{"formula": "In4GeS3 (100) surface", "sg": "Pmmn, no. 59", "case": "5.5 Å film", "xc": "HSE06", "remark": "doubtful: this k-mesh is coarse for a metal", "electron affinity [eV]": 3.80}
{"formula": "ScSbO4", "sg": "P21/c", "case": "(001) surface, 7.9 Å film", "xc": "r²SCAN+D3(BJ)", "electron affinity [eV]": 4.37}
{"formula": "InGa2AlO6 (11-20) surface", "sg": "R-3, no. 148", "case": "7.8 Å film", "xc": "LDA", "electron affinity [eV]": 5.53}
{"formula": "Cs2HfCl4Br2 (100) surface", "sg": "C2/m, no. 12", "case": "12.7 Å film", "xc": "HSE06", "electron affinity [eV]": 1.89}
{"formula": "Sn3Pt2S10", "sg": "C2/m, no. 12", "case": "ultrathin sheet, 2 layers", "xc": "LDA", "electron affinity [eV]": 5.05}
{"formula": "BiSbS2I2", "sg": "Pmn21, no. 31", "case": "ultrathin sheet, 2 layers", "xc": "HSE06@PBE", "electron affinity [eV]": 3.78}
{"formula": "Ca2Ge3O8 (110) surface", "sg": "C2/m, no. 12", "case": "10.3 Å film", "xc": "HISS", "electron affinity [eV]": 2.61}
{"formula": "Fr4OCl2", "case": "(100) surface slab, about 14 Å thick (on the ordered crystal's own axes), with Rb for the outermost Fr", "xc": "r²SCAN", "electron affinity [eV]": 1.37}